Computed values

r2SCAN+rVV10 on rescaled PBEsol geometries gives the step along [1-210] (that of faces tilted towards (10-10)) on the (10-11) surface of Co (space group P63/mmc) (unreconstructed, terrace ending in a close pair of planes, one layer high, from the vicinal (30-32) surface with terraces 12.5 Å wide, second lowest-energy edge termination in PBEsol, whose least coordinated atom is Co with 6 neighbours) (remark: such dipoles came out smaller than the few measured ones) a step-induced dipole moment μ per edge repeat (μ > 0 lowers the work function) of 0.202 D.
r2SCAN meta-GGA predicts that an O atom (bonded to 2 In and 2 Zn; 3.96 Å from the defect) at an O vacancy with one H 2.1 Å away (charge -1; as H on metal; the missing O was bonded to 2 Ga and 1 Zn; the metals nearest to the vacant site are Ga at 1.4 Å, Ga at 1.4 Å, Zn at 2.1 Å, In at 3.1 Å and Zn at 3.1 Å) in non-crystalline In–Ga–Zn oxide with [In]:[Ga]:[Zn] = 1:1:2 (remark: such values missed their lab check; a learned potential made the glass; metals trap two of the electrons, and in HSE06 such forms are almost never as stable as charge +1) has a ¹⁷O C_Q of -2.02 MHz and a quadrupolar asymmetry parameter η_Q of 0.74.